Formula & Space group & System & Theory & Remark & Result \\
\hline
Nb4N3 & I4/mmm & Ta migration by the vacancy mechanism, on Nb's site, paired with a vacancy of Nb & DFT-r2SCAN & - & Bader charge of Ta in the lowest-energy configuration 1.37 e; local magnetic moment on Ta in the most stable configuration 0 μ_B; ground-state relaxation volume -3.9 Å3; minimum Ta-N distance in the ground state 2.10 Å \\
wurtzite GaN & P6₃mc & iron on the gallium site neighboring lithium on the gallium site, charge 0, spin 5/2, about C1 symmetry, nucleus: N with 3 Ga at 1.94 to 1.96 Å and 1 Li at 2.30 Å, 3.84 Å from the atom with the most spin & DFT-HSE06 & the ground state is unsure; may be spin-contaminated & principal component of A(¹⁴N) with the smallest absolute value -1.78 MHz; ¹⁴N A-tensor eigenvalue of intermediate magnitude -1.90 MHz; largest-magnitude principal value of the ¹⁴N hyperfine tensor 19.9 MHz; core spin-polarisation contribution to the ¹⁴N Fermi contact term -7.31 MHz \\
single Rh interstitial in amorphous sp² BN & - & charge state 0, averaged over cells & DFT-r2SCAN & the glass is a bond-switching model; the guest binds to a flaw of the glass in some cells & Rh Bader charge, initial configuration of migration 0.21 e; total spin moment at the initial state (IS) of the hop 1 μ_B; Rh nearest-neighbor distance before migration 1.99 Å; strain energy of the glass in the initial state of migration -0.58 eV \\
clean InN (101̄0) & - & reaction CBr4(g) → CBr3* + Br* (dissociative adsorption; CBr3 goes to the In atom and Br to the N atom) at two bonded surface atoms (bare In and bare N), surface supercell of 1.61 nm² & rev-vdW-DF2//r²SCAN+rVV10 & r2SCAN+rVV10 missed its lab check on barriers & Ea (relative to the adsorbed state) 0.65 eV; saddle-point energy relative to the separated reactants -0.43 eV; Ea,rev 1.26 eV \\
Ti/Nb(100) (single adatom) & - & - & RPBE & the same calculation in r2SCAN+rVV10 missed its lab check on metal adatoms; functionals disagree on its spin & adsorption energy relative to the free atom (negative = bound) -4.512 eV \\
initially clean Ru(101̄0) after adsorption of 26.2 H atoms per nm² & - & removal of one surface atom as RuH2(g), cell area 0.92 nm² & r²SCAN+rVV10 & not checked against measurements; an upper bound; its electronic state is in doubt; r2SCAN+rVV10's magnetism here may be an artefact & ΔE_rem (minimum over sites found, any ligands supplied by the surface) 6.51 eV \\
gaseous GeMe2Br2 & - & name: dibromodimethylgermane & binary-encounter-Bethe (BEB) theory on G0W0 levels//ωB97X-D3(BJ) & not checked against measurements & electron-impact TICS at 12 eV 0.863 Å²; electron-impact TICS at 15 eV 3.45 Å²; electron-impact TICS at 20 eV 8.06 Å²; electron-impact TICS at 30 eV 13.9 Å²; electron-impact TICS at 50 eV 17.9 Å²; electron-impact TICS at 70 eV 18.3 Å² \\
a-In–Ga–Zn–O with cation ratio In:Ga:Zn = 1:1:4 & - & O atom (bonded to 4 Zn; 2.76 Å from the defect) at an O vacancy holding two H (charge 0; as two H on metals; the missing O was bonded to 1 In, 1 Ga and 2 Zn; nearest metals Ga at 1.8 Å, Zn at 2.1 Å, In at 2.4 Å, Zn at 2.6 Å and Ga at 3.3 Å) & HSE06 on r²SCAN geometries & such values missed their lab check; a learned potential made the glass & electric quadrupole coupling constant C_Q of the O-17 nucleus 1.37 MHz \\
reaction of H₃PO₄ with Si(OH)₂F–OSiH₃ (model compound for SiO₂) that cleaves the Si–O linkage in aqueous solution & - & associative path, 1 extra explicit water, 1 M etchant & ωB97M-V/SMD//B3LYP-D4 & this method missed its lab check; the change with temperature is unreliable & ΔG‡ at 80 °C (maximum rise in G from the reactants or any prior minimum) 69.1 kJ mol⁻¹; lg(k/s⁻¹) per bond from Eyring theory at 80 °C and c(etchant) = 1 mol/L 2.7; ΔG‡ at 160 °C (maximum rise in G from the reactants or any prior minimum) 85.7 kJ mol⁻¹; lg(k/s⁻¹) per bond from Eyring theory at 160 °C and c(etchant) = 1 mol/L 2.6 \\
Si₃N₄/Al₀.₂₅Ga₀.₇₅N system (polar Al₀.₂₅Ga₀.₇₅N orientations) & - & Si atom (bonded to 4 N at 1.74 to 1.91 Å; 4.1 Å from the defect's centre; 2.2 Å into the amorphous Si3N4 from the interface at the metal face (0001) of Al0.25Ga0.75N) at a Ga dangling bond (backed by three N) (charge +1; 1.1 Å into the Al0.25Ga0.75N from the interface at the metal face (0001) of Al0.25Ga0.75N) in a stack & PBEsol ΔSCF on HSE06 geometries & atoms' shifts narrowly missed their lab check; one small model of the interface; the frozen core made Si's shifts 12% too large in test molecules & Si 2p core-level shift with respect to the mean binding energy in the interior of a-Si₃N₄ without the defect 0.81 eV; Si 2p ΔBE (initial-state part, ref. mean BE inside a-Si₃N₄ without the defect) 0.99 eV; Si 2p binding energy shift arising from final-state effects, relative to the average line inside the amorphous Si₃N₄ in the absence of the defect -0.18 eV \\
Ni-for-Al substitution at the NiAl(110)‖w-AlN(0001̄) (N-terminated) coincidence interface & - & most stable site, antisite density one per 0.93 nm², cells matched 8:11 at the surfaces, in-plane twist 12.4°, AlN strains 3.7% and -2.7% & DFT-r2SCAN & an idealized interface, with no sites tried inside the AlN & minimum Ni-Al distance from the antisite atom 2.30 Å; d_min(Ni-Ni) from the antisite atom 2.35 Å; Ni antisite Bader charge -0.71 e; Hirshfeld-derived magnetic moment on the antisite Ni atom 0.00 μ_B; Voronoi atomic volume of the antisite Ni atom 12.6 Å3 \\
Mo solute at the fcc Rh Σ3 (111)[11̄0] STGB (coherent twin) & - & substitutional at Rh site, 3.2 solute atoms/nm² & DFT-r2SCAN & - & minimum Mo-Rh internuclear distance 2.66 Å; Mo solute Bader net charge 1.06 e; expansion normal to the boundary relative to the clean boundary 0.02 Å \\
β-ZrF4(-111) & - & ligand transfer F* + AlCl(CH3)2 → CH3* + AlFCl(CH3), which hands CH3 to a top Zr atom (originally bonded to 6 F), 1.80 nm² cell & RPBE//r²SCAN+rVV10 & r2SCAN+rVV10 missed its lab check on barriers; a higher saddle may lie on the way; a lower path may exist; the barrier may be largely the molecule's release from another site & activation energy Ea, referenced to the adsorbed state 1.04 eV; transition-state energy vs. reactants at infinite separation 0.80 eV; transition-state energy relative to the adsorbed products 0.60 eV \\
indium gallium oxide (amorphous, 3 In per 1 Ga) & - & In atom (bonded to 4 O and 1 H; to 5 O without the defect; 2.03 Å from the defect) at an O vacancy with one H 2.3 Å away (charge -1; as H on metal; the missing O was bonded to 4 In; the metals nearest to the vacant site are Ga at 1.6 Å, In at 2.2 Å, In at 2.3 Å, In at 2.6 Å and In at 3.7 Å) & HSE06 on r²SCAN geometries & such values missed their lab check, which had only other elements; a learned potential made the glass; it may ionize in a larger cell; metals trap two of the electrons, and in HSE06 such forms are almost never as stable as charge +1 & quadrupole coupling constant C_Q of ¹¹⁵In 303 MHz \\
hexagonal InN (P63mc) in which O substitutes for 2.78% of the N (dopant concentration 8.9×10²⁰ cm⁻³) & - & neutral dopants arranged periodically, fixed undoped r2SCAN cell, without spin-orbit interaction & TASK on r²SCAN geometries & not checked against measurements & number of conduction electrons per impurity atom 1 \\
the aqueous equilibrium [Hg(NH2OH)(H2O)5]²⁺ ⇌ [Hg(NH2OH)(OH)(H2O)2]⁺ + 2 H2O + H⁺ & - & ligand, in any protonation state: hydroxylamine & ωB97M-V/SMD//B3LYP-D4 with no outer waters and a literature proton hydration energy & this method missed its lab check; the method's mean absolute error on like measurements is 4.1 log units & −log Ka at 25 °C -2.7; standard reaction Gibbs energy at 25 °C -15.3 kJ mol⁻¹ \\